Computed values

Formula, Symmetry, Case, Functional, Remark, Result, experimental value
MgPt2O4, I41, -, r2SCAN meta-GGA, -, theoretical VBM–CBM gap 0.00 eV, -
demicheleite-(I) (BiSI), Pnma, -, rev-vdW-DF2, -, net magnetization 0.00 μ_B/atom, -
Sr2CaAlO4F, Fmmm, -, HSE06 hybrid DFT, -, average volume per atom 13.4 Å³ per atom, -
SrSO4·H2O, P32, -, r2SCAN meta-GGA, -, r2SCAN high-frequency relative permittivity 2.51, -
He2CoFeF6, P4/mmm, -, r2SCAN+U, -, formation energy per atom -1.88 eV per atom, -
Ca3AlAs3, Pnma, -, r2SCAN+rVV10, -, ρ 3.63 g/cm^3; signed distance to the hull of all other phases (positive above) -28 meV/atom; cohesive energy of the solid 4.07 eV per atom, -
KFe2O4, C2/m, -, r2SCAN+U, -, average volume per atom 13.8 Å³ per atom, -
Cs2FeVF6, Fm-3m, -, r2SCAN+U, the magnetic order is undecided, net magnetization 0.70 μ_B/atom, -
RbTl2Cr3Se6, C2/m, -, r2SCAN meta-GGA, -, largest local moment 2.99 μ_B; magnetic polarization J 0.36 T; energy of the lowest non-ferromagnetic order relative to the ferromagnetic state 3 meV per magnetic atom, -
NaBiCu2O4, P4/nmm, -, r2SCAN meta-GGA, -, average volume per atom 12.5 Å³ per atom, -
ZnMn2(BO3)2, P21212, -, r2SCAN+U, -, average volume per atom 10.1 Å³ per atom, -
BaCrRuH6, C2/c, -, a study of an altermagnet's splitting in HSE06 (with r2SCAN's k-mesh correction), -, average altermagnetic spin splitting (HSE06) 0.188 eV, -
FeF3, R-3, -, r2SCAN+U, -, largest local moment 4.09 μ_B; magnetic polarization J 0.00 T; energy of the lowest non-ferromagnetic order relative to the ferromagnetic state -9.5 meV per magnetic atom, "FeF3 (R-3c): saturation magnetisation 0.004 T (300 K, weak net moment of antiferromagnet); FeF3 (pyrochlore, Fd-3m): ordered moment 3.32 μB (for Fe, neutron diffraction)"
Ba10N5BrCl4, R-3m, -, r2SCAN+rVV10, -, net magnetization 0.00 μ_B/atom, -
Cs3TaTe4, I-43m, -, DFT (PBE), -, average volume per atom 50.7 Å³ per atom, -
CeB3CN3, P-62c, -, DFT (PBE), -, formation energy per atom -0.85 eV per atom, -
ThAuIn, P-62m, -, r2SCAN meta-GGA, -, net magnetization 0.00 μ_B/atom, -
VO, Pmmn, start: HSE06, DFT (HSE06), -, bandgap of the HSE06 calculation used as input to G0W0 3.16 eV, -
SrMn3O6, R3, -, r2SCAN meta-GGA, -, ρ 5.23 g/cm^3; signed distance to the hull of all other phases (positive above) 92 meV/atom; cohesive energy of the solid 5.12 eV per atom, -
TlPO2F2, P-1, -, rev-vdW-DF2, -, ρ 4.85 g/cm^3; signed distance to the hull of all other phases (positive above) 0 meV/atom, -
YbOs2Si2, I4/mmm, -, r2SCAN meta-GGA, -, ρ 12.18 g/cm^3; signed distance to the hull of all other phases (positive above) -89 meV/atom; cohesive energy of the solid 6.20 eV per atom; electronic DOS g(E_F) 1.04 per eV per atom, -
ZnMn2O3, P-4m2, -, HSE06 hybrid DFT, -, net magnetization 0.00 μ_B/atom, -
TlAgO2, P63/mmc, -, r2SCAN meta-GGA, -, net magnetization 0.00 μ_B/atom, -
CaSi2CN2, Cc, -, r2SCAN meta-GGA, -, average volume per atom 11.6 Å³ per atom, -